At the r2SCAN+rVV10 level, ordered AuGa₀.₅Al₀.₅Se₂ [I4̄] shows a heat of formation of -0.44 eV atom⁻¹.